compound & symmetry & system & functional & remark & surface energy [J/m²] \\
\hline
monoclinic SrLaAlO$_{4}$ & P2$_{1}$/c & (101) facet & r2SCAN & - & 1.10 \\
orthorhombic Fe$_{3}$Pt & Immm & (001) facet & r2SCAN & - & 2.10 \\
monoclinic Ba$_{3}$MgAu$_{3}$ & C2/m & (100) facet & r2SCAN & - & 0.50 \\
orthorhombic ordered In$_{0.25}$Al$_{0.75}$P & Pmn2$_{1}$ & (210) facet & r2SCAN & - & 0.84 \\
tetragonal Cu$_{3}$GeS$_{4}$ & I$\bar{4}$2m & (116) facet & r²SCAN+rVV10 & - & 0.80 \\
rhombohedral TlCu$_{3}$In$_{6}$GeTe$_{13}$ & R3 & (11$\bar{2}$0) facet & r²SCAN+rVV10 & may be polar & 0.44 \\
LiAgCo2O4 & P63/mmc & (10-11) surface, no spin & r²SCAN+U & may be polar & 1.66 \\
monoclinic Ag$_{3}$IO$_{6}$ & C2/m & (110) facet & r2SCAN & - & 0.51 \\
B2 FeCo & Pm$\bar{3}$m & (110) facet & r2SCAN & - & 2.67 \\
cubic IrSbTe & P2$_{1}$3 & (201) facet & r2SCAN & - & 1.30 \\
orthorhombic SrPdO$_{3}$ & Pnma & (011) facet & r²SCAN+rVV10 & may be polar & 1.67 \\
monoclinic LiMg$_{2}$Sc$_{2}$AsS$_{4}$ & C2/m & (31$\bar{2}$) facet & r²SCAN+rVV10 & - & 0.63 \\
tetragonal Ge$_{5}$AsTe$_{4}$ & I4/mmm & (101) facet & r²SCAN+rVV10 & - & 0.37 \\
cubic K$_{4}$GeTe$_{4}$ & P$\bar{4}$3n & (100) facet & r²SCAN+rVV10 & - & 0.26 \\
HfTi2Nb4Mo & R3m & (10-17) surface & r2SCAN & - & 2.26 \\
cubic Sc$_{3}$PS$_{3}$ & Pm$\bar{3}$m & (110) facet & r²SCAN+rVV10 & - & 0.93 \\
monoclinic Tl$_{2}$PdAs$_{4}$Se$_{8}$ & C2/c & (20$\bar{1}$) facet & r²SCAN+rVV10 & may be polar & 0.31 \\
FeCo4Ni2CuB4 & Pm & (110) surface & r2SCAN & - & 2.52 \\
rhombohedral CaInO$_{2}$ & R$\bar{3}$m & (02$\bar{2}$1) facet & r2SCAN & perhaps lowered by a distortion & 0.05 \\
orthorhombic Ba$_{2}$Re$_{2}$O$_{9}$ & P2$_{1}$2$_{1}$2$_{1}$ & (101) facet & PBEsol & - & 0.24 \\
monoclinic Li$_{2}$MgCrRe$_{2}$B$_{6}$P$_{12}$ & Cm & (001) facet, NSP calculation & r2SCAN & may be polar & 1.70 \\
trigonal Bi$_{4}$GeSe$_{7}$ & P$\bar{3}$m1 & (10$\bar{1}$2) facet & r²SCAN+rVV10 & - & 0.48 \\
Pb2FeRuO6 & R3 & (2-1-13) surface & r2SCAN & may be polar & 0.94 \\
MgGa4Al7Nb3O24 & Cm & (010) surface & r2SCAN & - & 1.72 \\
Ga2Sn2O7 & I4/m & (110) surface & r2SCAN & - & 0.94 \\
cubic PaOs$_{3}$B & Pm$\bar{3}$m & (221) facet & r²SCAN+rVV10 & - & 3.17 \\
monoclinic Li$_{3}$NiIr$_{5}$Zn & Cm & (201) facet, NSP calculation & PBEsol & - & 1.85 \\
triclinic KSbP$_{2}$S$_{6}$ & P1 & (001) facet & r2SCAN & - & 0.02 \\
orthorhombic NdMgSb$_{2}$ & Pbcm & (001) facet & r²SCAN+rVV10 & - & 0.79 \\
rhombohedral BaAgP$_{3}$ & R$\bar{3}$m & (01$\bar{1}$2) facet & LDA & perhaps lowered by a distortion & 0.37 \\
cubic NaLi$_{2}$Ga & Fm$\bar{3}$m & (100) facet & r2SCAN & - & 0.55 \\
tetragonal WOCl$_{4}$ & I4 & (130) facet & r²SCAN+rVV10 & - & 0.14 \\